Simulation summary

SiGe (P3m1), +1.6% biaxial strain in the (0001) plane by PBEsol → lowest ω_opt(Γ) (< 0 if imaginary) 53.36 cm-1